Computed values

GGA-PBE run on (110)-oriented Nb3W surface (Fm-3m), film 4.6 angstroms in thickness finished: surface energy = 2.38 J/m2
GGA-PBEsol run on (100)-oriented MnAs surface (Pnma), film 8.1 angstroms in thickness finished: surface energy = 2.08 J/m2
r2SCAN+rVV10 run on (110)-oriented MnCo2Ni surface (Pmm2), film 8.2 angstroms in thickness (remark: doubtful: it includes the strain energy of another functional's geometry) finished: surface energy = 2.31 J/m2
DFT-LDA run on (010)-oriented SnGeN2 surface (Ima2), film 3.9 angstroms in thickness (remark: doubtful: it includes the strain energy of another functional's geometry) finished: surface energy = 1.26 J/m2
revTPSS run on (010)-oriented diaspore-type HGaO2 surface, film 7.4 angstroms in thickness (remark: doubtful: it includes the strain energy of another functional's geometry) finished: surface energy = 1.34 J/m2
GGA-PBE run on (110)-oriented pyrite-type CuSe2 surface, film 8.7 angstroms in thickness finished: surface energy = 0.30 J/m2
GGA-PBE run on PtPdF8 (C2), (100) surface, 13.5 Å film finished: surface energy = 0.41 J/m2
r²SCAN run on (0001)-oriented C40 CrSi2 surface (P6222), film 8.5 angstroms in thickness (remark: doubtful: it includes the strain energy of another functional's geometry) finished: surface energy = 2.01 J/m2
EAM (force field) run on (010)-oriented Fe3Co2Ni surface (Cmmm), film 11.7 angstroms in thickness finished: surface energy = 1.72 J/m2
rSCAN run on (100)-oriented Co2GeSi surface (P21), film 8.9 angstroms in thickness (remark: doubtful: it includes the strain energy of another functional's geometry) finished: surface energy = 1.59 J/m2
EAM (force field) run on (100)-oriented CoFe surface (Cmmm), film 7.1 angstroms in thickness finished: surface energy = 2.00 J/m2
GGA-PBEsol run on Pt (Fm-3m), (001) surface, 21.8 Å film (remark: doubtful: it includes the strain energy of another functional's geometry) finished: surface energy = 2.29 J/m2; vs experimental value: Pt (Fm-3m): mean surface energy = 2.28 J/m² (at the melting point)
DFT-LDA run on MgGeN2 (R3m), (11-20) surface, 8.0 Å film (remark: doubtful: it includes the strain energy of another functional's geometry) finished: surface energy = 1.43 J/m2
SevenNet-0 (machine-learned potential) run on (11-20)-oriented Pb2SSe surface (R-3m), film 6.5 angstroms in thickness finished: surface energy = 0.45 J/m2
PET-OMat-S (machine-learned potential) run on Sr4BiSb (I4mm), (100) surface, 5.0 Å film finished: surface energy = 0.29 J/m2
SevenNet-l3i5 (machine-learned potential) run on HfZrCN (R3m), (11-20) surface, 8.1 Å film finished: surface energy = 2.71 J/m2
PET-OMat-S (machine-learned potential) run on Hf2Ta3C5 (Immm), (010) surface, 6.8 Å film finished: surface energy = 1.41 J/m2
GGA-PBE run on (100)-oriented PdNiB surface (Pmn21), film 6.1 angstroms in thickness finished: surface energy = 2.00 J/m2
rigid-ion Morse (force field) run on orthorhombic CaZrO3 (Pnma), (100) surface, 5.8 Å film finished: surface energy = 1.99 J/m2
PET-OMAD-S (machine-learned potential) run on (010)-oriented distorted 1T-NbTe2 surface, film 7.2 angstroms in thickness finished: surface energy = 0.72 J/m2
GGA-PBEsol run on (11-20)-oriented AlB2-type ScB2 surface, film 4.7 angstroms in thickness finished: surface energy = 3.35 J/m2
GGA-PBE run on PtCoO2 (R-3m), (11-20) surface, 4.3 Å film finished: surface energy = 1.60 J/m2
PBE+D3 run on (001)-oriented GaAlS3 surface (C2/m), film 13.5 angstroms in thickness (remark: doubtful: it includes the strain energy of another functional's geometry) finished: surface energy = 0.81 J/m2
vdW-DF run on (100)-oriented Sr2ZrTiO6 surface (I4/m), film 11.2 angstroms in thickness (remark: doubtful: it includes the strain energy of another functional's geometry) finished: surface energy = 1.19 J/m2
optB86b-vdW run on (001)-oriented CaCl2-type CaBr2 surface, film 4.3 angstroms in thickness (remark: doubtful: it includes the strain energy of another functional's geometry) finished: surface energy = 0.33 J/m2
GGA-PBE run on (001)-oriented GeSiN2O surface (P21), film 9.6 angstroms in thickness (remark: doubtful: it includes the strain energy of another functional's geometry) finished: surface energy = 1.50 J/m2
r²SCAN run on (100)-oriented Sr2Ca2Bi2O surface (Imm2), film 9.6 angstroms in thickness finished: surface energy = 0.74 J/m2
CHGNet 0.3.0 (machine-learned potential) run on (010)-oriented ZrTiO4 surface (P21/m), film 5.8 angstroms in thickness finished: surface energy = 0.33 J/m2
GGA-PBEsol run on (100)-oriented SrCuMnAs2 surface (I-4m2), film 4.0 angstroms in thickness finished: surface energy = 0.86 J/m2
GGA-PBE run on (010)-oriented Sn2Sb2Se5 surface (Cm), film 11.8 angstroms in thickness finished: surface energy = 0.07 J/m2
BLYP run on TaNbC2 (P-6m2), (11-20) surface, 3.7 Å film (remark: doubtful: it includes the strain energy of another functional's geometry) finished: surface energy = 1.78 J/m2
PET-OMat-S (machine-learned potential) run on β-FeP4 (C2/c), (001) surface, 19.2 Å film finished: surface energy = 0.76 J/m2